First-principles data

orthorhombic MgCdPt<sub>4</sub>Ga<sub>2</sub> intermetallic (Cmmm) was studied in HSE06, where its electronic DOS in a window of about ±0.4 eV centered on the Fermi energy equals 0.204 states/eV per atom. monoclinic yttrium molybdenum tungsten sulfide (Y<sub>5</sub>MoWS<sub>12</sub>) (C2) was studied in PET-OMat-S (machine-learned potential), where its G<sub>VRH</sub> equals 26.35 GPa, its E<sub>Hill</sub> equals 70.79 GPa, its highest Γ-point phonon frequency of the simulation cell equals 449.5 cm^-1, its ΔE<sub>mix</sub> vs. C2/m Y<sub>5</sub>Mo<sub>2</sub>S<sub>12</sub> and C2/m Y<sub>5</sub>W<sub>2</sub>S<sub>12</sub> equals -1.440 meV/atom, its VRH Poisson's ratio equals 0.343 and its polycrystalline P-wave velocity equals 5.104 km/s. tetragonal ThAsS (100) (P4/nmm) (6.0-Å-thick slab) was studied in HSE06, where its E<sub>vac</sub> − E<sub>F</sub> equals 3.42 eV. hexagonal calcium carbide (CaC<sub>12</sub>) (P6/mmm) was studied in r2SCAN, where its electronic DOS in a window of about ±0.4 eV centered on the Fermi energy equals 0.177 states/eV per atom.